With r2SCAN+rVV10, we obtain for BaZnSn2F8 (P-1) an electrons per atom (filled shells, Sn 5p) of 0.9, a band centre from the valence band top (filled shells, Sn 5p) of -4.02 eV, an electrons per atom (filled shells, F 2p) of 5.7 and a band centre from the valence band top (filled shells, F 2p) of -4.09 eV.
Calculations on AlNbO4 (C2/m) with DFT-r2SCAN yield an electrons per atom (filled shells, Al 3p) of 0.6, a band centre from the valence band top (filled shells, Al 3p) of -3.99 eV, an electrons per atom (filled shells, Nb 4d) of 2.5, a band centre from the valence band top (filled shells, Nb 4d) of -3.93 eV, an electrons per atom (filled shells, O 2p) of 4.9 and a band centre from the valence band top (filled shells, O 2p) of -2.69 eV.
Calculations on Y3Ga3Si (Imm2) with DFT-r2SCAN yield an electrons per atom (filled shells, Y 4d) of 2.0, a band centre from the Fermi level (filled shells, Y 4d) of -1.85 eV, an electrons per atom (filled shells, Ga 4s) of 1.0, a band centre from the Fermi level (filled shells, Ga 4s) of -6.74 eV, an electrons per atom (filled shells, Ga 4p) of 2.4 and a band centre from the Fermi level (filled shells, Ga 4p) of -2.51 eV.
Calculations on K2LaYTe4 (P2/m) with r2SCAN+rVV10 yield an electrons per atom (filled shells, K 3p) of 6.0, a band centre from the valence band top (filled shells, K 3p) of -13.57 eV, an electrons per atom (filled shells, La 5d) of 1.8, an electrons per atom (filled shells, La 4f) of 0.2, a band centre from the valence band top (filled shells, La 4f) of -0.85 eV and an electrons per atom (filled shells, Y 4d) of 1.8.
Calculations on Rb3LiZn2F9 (P-3m1) with DFT-r2SCAN yield an electrons per atom (filled shells, Rb 4p) of 6.0, a band centre from the Fermi level (filled shells, Rb 4p) of -6.85 eV, an electrons per atom (filled shells, Zn 3d) of 9.8, a band centre from the Fermi level (filled shells, Zn 3d) of -4.01 eV, an electrons per atom (filled shells, F 2p) of 5.7 and a band centre from the Fermi level (filled shells, F 2p) of -1.73 eV.
With r2SCAN+rVV10, we obtain for BaLaAgTeSe2 (Cmcm) an electrons per atom (filled shells, Ag 4d) of 9.8, a band centre from the valence band top (filled shells, Ag 4d) of -3.98 eV, an electrons per atom (filled shells, Ba 5p) of 6.0, a band centre from the valence band top (filled shells, Ba 5p) of -13.09 eV, an electrons per atom (filled shells, La 5d) of 1.9 and an electrons per atom (filled shells, La 4f) of 0.2.
With r2SCAN+rVV10, we obtain for C26H38N6Ni (C2/m) an electrons per atom (filled shells, N 2p) of 3.4, a band centre from the valence band top (filled shells, N 2p) of -4.94 eV, an electrons per atom (filled shells, H 1s) of 0.7, a band centre from the valence band top (filled shells, H 1s) of -5.59 eV, an electrons per atom (filled shells, Ni 3d) of 8.7 and a band centre from the valence band top (filled shells, Ni 3d) of -1.05 eV.
Calculations on PaPtCu (P6_3/mmc) with DFT-r2SCAN yield an electrons per atom (filled shells, Pa 6d) of 3.3, a band centre from the Fermi level (filled shells, Pa 6d) of -3.04 eV, an electrons per atom (filled shells, Pa 5f) of 1.7, a band centre from the Fermi level (filled shells, Pa 5f) of -1.36 eV, an electrons per atom (filled shells, Pt 5d) of 8.7 and a band centre from the Fermi level (filled shells, Pt 5d) of -3.89 eV.
Calculations on VRhH (P4/mmm) with DFT-r2SCAN yield an electrons per atom (filled shells, V 3d) of 3.9, a band centre from the Fermi level (filled shells, V 3d) of -2.09 eV, an electrons per atom (filled shells, Rh 4d) of 8.2, a band centre from the Fermi level (filled shells, Rh 4d) of -3.19 eV, an electrons per atom (filled shells, H 1s) of 1.1 and a band centre from the Fermi level (filled shells, H 1s) of -8.20 eV.
Calculations on Ca2La5Y (I4/mmm) with DFT-r2SCAN yield an electrons per atom (filled shells, La 5d) of 2.5, a band centre from the Fermi level (filled shells, La 5d) of -0.77 eV, an electrons per atom (filled shells, La 4f) of 0.1, a band centre from the Fermi level (filled shells, La 4f) of -0.45 eV, an electrons per atom (filled shells, Y 4d) of 1.8 and a band centre from the Fermi level (filled shells, Y 4d) of -0.70 eV.
With r2SCAN+U, we obtain for CoF2 (P4_2/mnm) an electrons per atom (filled shells, Co 3d) of 7.1, a band centre from the valence band top (filled shells, Co 3d) of -2.16 eV, an electrons per atom (filled shells, F 2p) of 5.7 and a band centre from the valence band top (filled shells, F 2p) of -4.25 eV.
With r2SCAN+U, we obtain for cubic KMnF3 an electrons per atom (filled shells, K 3p) of 6.0, a band centre from the valence band top (filled shells, K 3p) of -12.65 eV, an electrons per atom (filled shells, Mn 3d) of 5.2, a band centre from the valence band top (filled shells, Mn 3d) of -1.57 eV, an electrons per atom (filled shells, F 2p) of 5.8 and a band centre from the valence band top (filled shells, F 2p) of -4.22 eV.
Calculations on Sc6IrP2 (P-62m) with DFT-r2SCAN yield an electrons per atom (filled shells, Sc 3d) of 1.9, a band centre from the Fermi level (filled shells, Sc 3d) of -2.04 eV, an electrons per atom (filled shells, Ir 5d) of 8.0, a band centre from the Fermi level (filled shells, Ir 5d) of -3.22 eV, an electrons per atom (filled shells, P 3p) of 4.1 and a band centre from the Fermi level (filled shells, P 3p) of -3.73 eV.
Calculations on red bronze KMo3O9 with r2SCAN+U yield an electrons per atom (filled shells, K 3p) of 6.0, a band centre from the valence band top (filled shells, K 3p) of -12.57 eV, an electrons per atom (filled shells, Mo 4d) of 3.4, a band centre from the valence band top (filled shells, Mo 4d) of -5.46 eV, an electrons per atom (filled shells, O 2p) of 4.7 and a band centre from the valence band top (filled shells, O 2p) of -4.09 eV.
Calculations on C6H9NO7S (P-1) with r2SCAN+rVV10 yield an electrons per atom (filled shells, C 2p) of 2.9, a band centre from the valence band top (filled shells, C 2p) of -4.13 eV, an electrons per atom (filled shells, H 1s) of 0.5, a band centre from the valence band top (filled shells, H 1s) of -6.13 eV, an electrons per atom (filled shells, O 2p) of 4.8 and a band centre from the valence band top (filled shells, O 2p) of -3.28 eV.
Calculations on Fe3IrP2 (Pmc21) with DFT-r2SCAN yield an electrons per atom (filled shells, Fe 3d) of 6.9, a band centre from the Fermi level (filled shells, Fe 3d) of -2.46 eV, an electrons per atom (filled shells, Ir 5d) of 7.9, a band centre from the Fermi level (filled shells, Ir 5d) of -3.75 eV, an electrons per atom (filled shells, P 3p) of 3.6 and a band centre from the Fermi level (filled shells, P 3p) of -6.02 eV.
Calculations on ZrPd9Ga2 (P4/mmm) with DFT-r2SCAN yield an electrons per atom (filled shells, Zr 4d) of 2.8, a band centre from the Fermi level (filled shells, Zr 4d) of -3.04 eV, an electrons per atom (filled shells, Pd 4d) of 9.3, a band centre from the Fermi level (filled shells, Pd 4d) of -2.78 eV, an electrons per atom (filled shells, Ga 4s) of 1.3 and a band centre from the Fermi level (filled shells, Ga 4s) of -6.16 eV.
With DFT-r2SCAN, we obtain for PdPtIn2 (P4/mmm) an electrons per atom (filled shells, In 5p) of 2.1 and a band centre from the Fermi level (filled shells, In 5p) of -4.30 eV.
Calculations on KScGeCl6 (P-31c) with r2SCAN+rVV10 yield an electrons per atom (filled shells, Cl 3p) of 5.5 and a band centre from the valence band top (filled shells, Cl 3p) of -2.37 eV.
With DFT-r2SCAN, we obtain for HfNi6Si4 (P-6m2) an electrons per atom (filled shells, Hf 5d) of 3.2, a band centre from the Fermi level (filled shells, Hf 5d) of -3.16 eV, an electrons per atom (filled shells, Ni 3d) of 8.9, a band centre from the Fermi level (filled shells, Ni 3d) of -2.67 eV, an electrons per atom (filled shells, Si 3p) of 3.1 and a band centre from the Fermi level (filled shells, Si 3p) of -4.71 eV.
With r2SCAN+rVV10, we obtain for C4H20N4O6P2Zn (P21/c) an electrons per atom (filled shells, C 2p) of 3.1, a band centre from the valence band top (filled shells, C 2p) of -5.60 eV, an electrons per atom (filled shells, P 3p) of 1.4, a band centre from the valence band top (filled shells, P 3p) of -5.37 eV, an electrons per atom (filled shells, O 2p) of 5.0 and a band centre from the valence band top (filled shells, O 2p) of -3.56 eV.
With r2SCAN+rVV10, we obtain for Pb2SnGeS5 (Cmc2_1) an electrons per atom (filled shells, Pb 6s) of 1.9, a band centre from the Fermi level (filled shells, Pb 6s) of -7.39 eV, an electrons per atom (filled shells, Pb 6p) of 1.5, an electrons per atom (filled shells, Sn 5s) of 1.8, a band centre from the Fermi level (filled shells, Sn 5s) of -5.32 eV and an electrons per atom (filled shells, Sn 5p) of 1.7.
With DFT-r2SCAN, we obtain for PdAg2 (C2/m) an electrons per atom (filled shells, Pd 4d) of 9.5, a band centre from the Fermi level (filled shells, Pd 4d) of -2.13 eV, an electrons per atom (filled shells, Ag 4d) of 9.9 and a band centre from the Fermi level (filled shells, Ag 4d) of -4.58 eV.
Calculations on Ni5AlAs2 (Immm) with DFT-r2SCAN yield an electrons per atom (filled shells, Ni 3d) of 8.9, a band centre from the Fermi level (filled shells, Ni 3d) of -2.18 eV, an electrons per atom (filled shells, Al 3p) of 2.3, a band centre from the Fermi level (filled shells, Al 3p) of -4.03 eV, an electrons per atom (filled shells, As 4s) of 1.7 and a band centre from the Fermi level (filled shells, As 4s) of -12.15 eV.
With DFT-r2SCAN, we obtain for Ca3Zn4Sn2 (C2/m) an electrons per atom (filled shells, Zn 3d) of 10, a band centre from the Fermi level (filled shells, Zn 3d) of -7.55 eV, an electrons per atom (filled shells, Sn 5s) of 1.7, a band centre from the Fermi level (filled shells, Sn 5s) of -7.58 eV, an electrons per atom (filled shells, Sn 5p) of 4.3 and a band centre from the Fermi level (filled shells, Sn 5p) of -2.24 eV.
Calculations on Ce2Ti2SiO9 (C2/m) with r2SCAN+U yield an electrons per atom (filled shells, Si 3p) of 0.8, a band centre from the valence band top (filled shells, Si 3p) of -6.63 eV, an electrons per atom (filled shells, O 2p) of 4.9 and a band centre from the valence band top (filled shells, O 2p) of -4.74 eV.
With r2SCAN+rVV10, we obtain for Cs4AgSb2Cl12 (R-3m) an electrons per atom (filled shells, Cs 5p) of 6.0, a band centre from the Fermi level (filled shells, Cs 5p) of -7.69 eV, an electrons per atom (filled shells, Ag 4d) of 9.7, a band centre from the Fermi level (filled shells, Ag 4d) of -3.25 eV, an electrons per atom (filled shells, Sb 5s) of 1.8 and a band centre from the Fermi level (filled shells, Sb 5s) of -8.20 eV.
Calculations on KFeCrS3 (P2_1/m) with DFT-r2SCAN yield an electrons per atom (filled shells, S 3p) of 4.8 and a band centre from the Fermi level (filled shells, S 3p) of -3.58 eV.
Calculations on KBaBP2O8 (Cc) with DFT-r2SCAN yield an electrons per atom (filled shells, P 3p) of 1.1, a band centre from the valence band top (filled shells, P 3p) of -4.83 eV, an electrons per atom (filled shells, O 2p) of 5.1 and a band centre from the valence band top (filled shells, O 2p) of -2.53 eV.
Calculations on BaPdPtGa5 (Imm2) with DFT-r2SCAN yield an electrons per atom (filled shells, Ga 4s) of 1.2, a band centre from the Fermi level (filled shells, Ga 4s) of -6.30 eV, an electrons per atom (filled shells, Ga 4p) of 2.1 and a band centre from the Fermi level (filled shells, Ga 4p) of -3.45 eV.
Calculations on ThZrN2Te (P21/m) with DFT-r2SCAN yield an electrons per atom (filled shells, Th 6d) of 1.8, a band centre from the valence band top (filled shells, Th 6d) of -3.41 eV, an electrons per atom (filled shells, Th 5f) of 0.6, a band centre from the valence band top (filled shells, Th 5f) of -2.27 eV, an electrons per atom (filled shells, Zr 4d) of 2.1 and a band centre from the valence band top (filled shells, Zr 4d) of -3.48 eV.
Calculations on Sc2FeRh9 (P4/mmm) with DFT-r2SCAN yield an electrons per atom (filled shells, Sc 3d) of 1.8, a band centre from the Fermi level (filled shells, Sc 3d) of -2.51 eV, an electrons per atom (filled shells, Fe 3d) of 6.4, a band centre from the Fermi level (filled shells, Fe 3d) of -3.66 eV, an electrons per atom (filled shells, Rh 4d) of 8.3 and a band centre from the Fermi level (filled shells, Rh 4d) of -2.61 eV.